First-principles data

CoTiGe (space group #189) (under biaxial strain of +3.6% in the (0001) plane) was studied in PET-OMat-S (machine-learned potential), where its energy difference ΔE with respect to the unstrained lattice equals 17.87 meV atom⁻¹ and its avg. in-plane stress (+ = tension) equals 4.939 GPa.